Formula	Symmetry	System	Theory	Remark	Result
NiAs-type niobium monosulfide	P63/mmc	NiAs-type before relaxation	HSE	-	DOS near E_F (about ±0.2 eV) 0.546 states/eV per atom; Fermi-surface average of v_F 6.617 10⁵ m/s
TiNbMoSi6	P2	-	r²SCAN	-	formation energy per atom -0.51 eV per atom
LaCuSnS3	P21/m	(001) biaxial strain, ε = -2%	vdW-DF-cx	-	E_strained − E_unstrained 3.298 meV/atom; mean in-plane stress σ_∥ (positive = tensile) -1.318 GPa
Sr4Te2Br3Cl	Cm	-	rVV10	-	highest Gamma-point phonon wavenumber of the calculated cell 172.8 cm⁻¹; excess enthalpy over a mechanical mixture of P-3m1 Sr2TeBr2 and P-3m1 Sr2TeCl2 3.649 meV/atom
Co4GaAlSn2	Pmmm	-	PET-OMat-S (machine-learned potential)	-	formation energy per atom -0.11 eV per atom
RhPd	P-3m1	-	HSE	-	calculated band gap E_g 0.00 eV
ZnMnSn	P4/nmm	constrained to the MgMnSn lattice	GGA-PBEsol	-	total magnetic moment per atom 0.85 μ_B/atom
MgZnO2	P4/nmm	under uniaxial strain of +1.5% in the [100] direction	GGA-PBEsol	-	mean atomic volume 9.6 Å³ per atom
HfRhCo4	F-43m	-	HSE	-	mean atomic volume 13.3 Å³ per atom
Cd2HgSTe2	Imm2	-	GGA-PBEsol	-	compression modulus 46 GPa
Mo3As	Pm-3n	constrained to the Nb3As lattice	GGA-PBEsol	-	electrical resistivity at 300 K 44.6 μΩ-cm
AlSb3Nb4O16	P1	-	HSE	doubtful: the cell isn't fully relaxed	calculated band gap E_g 3.28 eV